Computed values

orthorhombic BaSrFe4Se6 (Amm2, No. 38), spins antiparallel between neighbouring (001) planes / PBE / magnetic moment 0.00 μB/atom
WO2 (P42/mnm), on the lattice of SnO2 / revPBE / density of states within about 0.2 eV of the Fermi level 0.967 states/eV per atom
monoclinic SiGe (Cm, No. 8) / PBEsol / volume 21.4 Å³/atom
orthorhombic CdZn4SSe4 (Imm2, No. 44), strained +1.2% in shear between [001] and [100] / r2SCAN / hole mass (harmonic mean over directions) 0.312 m_e / energy relative to the unstrained cell 0.369 meV/atom / shear stress 0.440 GPa